Computed values

Compound & System & Theory & Remark & Result \\
\hline
aqueous [LaF(H2O)8]²⁺ & capped square antiprismatic, singlet & B3LYP-D4/C-PCM with 12 explicit outer waters & - & mean bond length from La to F 2.502 Å; mean bond length from La to water 2.687 Å; number of hydrogen bonds donated to the outer waters 13; number of hydrogen bonds accepted from the outer waters 7 \\
Co at the (10$\bar{1}$3)[1$\bar{2}$10] symmetric tilt grain boundary in hcp Ru & replacing Ru, 4.5 solute atoms per nm² & LDA + Landauer transport & the same calculation in r2SCAN missed its lab check on pure metals' clean boundaries; the functionals differ widely on the added resistance; what a magnetic solute adds depends strongly on the functional; the functionals differ on the solute's moment; may not be converged; its magnetic state is unsure & specific resistance added to the clean boundary's 0.030 fΩ m²; specific resistance 0.348 fΩ m²; mean electron reflection probability 37.9 %; Landauer conductance per area 1.089 ×10¹⁵ S/m² \\
a-InGaO (In:Ga = 3:1) & O atom (bonded to 3 In; to 4 In without the defect; 3.43 Å from the defect) at an O vacancy (charge 0; the missing O was bonded to 1 In and 2 Ga; nearest metals Ga at 1.5 Å, In at 1.9 Å, Ga at 2.4 Å, Ga at 2.7 Å and Ga at 3.5 Å) & r2SCAN & not checked against measurements; a learned potential made the glass; with the core hole its sign may differ & initial-state O 1s binding-energy shift (relative to its element's mean in the defect-free film) -0.39 eV; initial-state O 1s binding-energy shift (relative to the same atom without the defect) -0.17 eV \\
pristine Mo(110) & reaction GaMe3 → C3H8Ga* + H* (by C-H scission; GaMe3 = trimethylgallium) at a full inhibitor layer of butanethiol (bound by BuSH → C4H9S* + ½ H2; 5.9 per nm²), less one molecule per cell,, 1.54 nm² of surface per supercell & rev-vdW-DF2//r2SCAN+rVV10 & not checked against measurements; other bonds change too & reaction energy (from the separated reactants to the adsorbed products) -0.68 eV \\